Simulation summary

formula  space group  system  method  remark  FWHM at 0 K of the luminescence from electron capture by a centre of charge +2 [eV]  free-to-bound emission linewidth at 0 K (hole capture in charge state +1) [eV]
polar orthorhombic hafnium oxide  Pca2$_1$  O-site C (CO), O site surrounded by 4 Hf atoms averaging 2.18 Å away, m$_{tot}$(q = +2) = 0 μB, m$_{tot}$(q = +1) = 1 μB, q = +2 not in its ground-state configuration  HISS  such values missed their lab check  0.57  0.56